Simulation summary

Ba2Mg6AgGa in R-3m was studied in DFT (r2SCAN), where its EFG V_zz (Ba) equals -6.12 ×10²¹ V/m², its quadrupole asymmetry parameter for barium equals 0.00, its Ba quadrupolar coupling constant C_Q (absolute value) equals 34.9 MHz, its highest pure quadrupole resonance frequency of barium equals 17.5 MHz, its EFG V_zz (Mg) equals -1.91 ×10²¹ V/m² and its quadrupole asymmetry parameter for magnesium equals 0.11.
Within DFT (r2SCAN), Ca5Sn3F in I4/mcm is found to have a shear modulus μ of 27.5 GPa, an elastic modulus of 67.6 GPa, a Poisson's ratio σ of 0.23, a calculated density of 3.83 g/cm³, a bulk modulus under hydrostatic loading of 41.6 GPa and a universal anisotropy factor A_U of 0.22.
MnIn2SnBr6 in P21/c was studied in r2SCAN+U+rVV10, where its In quadrupolar coupling constant C_Q (absolute value) equals 27.6 MHz, its highest pure quadrupole resonance frequency of indium equals 4.45 MHz, its EFG V_zz (Sn) equals -1.47 ×10²¹ V/m² and its quadrupole asymmetry parameter for tin equals 0.96.
Hf2TiCo2Si3 in Cmcm was studied in DFT (r2SCAN), where its first-neighbor distance r(Co–Si) equals 2.23 Å, its first-neighbor distance r(Ti–Si) equals 2.57 Å and its first-neighbor distance r(Hf–Si) equals 2.70 Å.
AlCo4Sc5 in P4/mmm was studied in DFT (r2SCAN), where its Sc 3d PDOS per atom integrated over occupied states equals 2.0, its normalized first moment of the occupied Sc 3d projected density of states about E_F equals -1.70 eV, its Co 3d PDOS per atom integrated over occupied states equals 7.9, its normalized first moment of the occupied Co 3d projected density of states about E_F equals -1.73 eV, its Al 3p PDOS per atom integrated over occupied states equals 2.5 and its normalized first moment of the occupied Al 3p projected density of states about E_F equals -2.39 eV.
Within DFT (r2SCAN), FeLa4OS6 in Cm is found to have a C11 of 108 GPa, a C12 of 58.6 GPa, a C13 of 42.0 GPa, a C22 of 113 GPa, a C23 of 44.6 GPa and a C33 of 113 GPa.
Within DFT (r2SCAN), CsCl-type CeHg in Pm-3m is found to have a ⟨V_Bader⟩(Ce) of 24.2 Å3 and a ⟨V_Bader⟩(Hg) of 33.0 Å3.
PtBaAsO6 in P312 was studied in DFT (r2SCAN), where its As 4p PDOS per atom integrated over occupied states equals 1.1, its normalized first moment of the occupied As 4p projected density of states about E_F equals -5.84 eV, its O 2p PDOS per atom integrated over occupied states equals 4.9 and its normalized first moment of the occupied O 2p projected density of states about E_F equals -3.32 eV.